Simulation summary

| Crystal | Space group | Case | Theory | Ionisation energy by G0W0 [eV] | Electron affinity by G0W0 at the most stable face [eV] |
|---|---|---|---|---|---|
| ZnAlBS4 | I-4 | (110) surface | band alignment in G0W0 (on r2SCAN's bands) | 8.07 | 3.43 |